Crystal	System	Method	Remark	Overall permeation barrier along the optimal minimum-energy path (MEP) through the glass, referenced to the isolated gas species [eV]	Bottleneck energy of the easiest diffusion path through the glass, relative to the most stable site [eV]
low-density amorphous SiO$_{2}$	one Cl2 molecule, at the bottleneck of one simulation cell, within a ring of 9 Si and 9 O, centered 2.3 Å from the nearest atom of the unperturbed glass, shortest contact Cl···O 2.68 Å	r2SCAN on r2SCAN+rVV10 geometries	not checked against measurements; the glass is a bond-switching model	1.21	1.36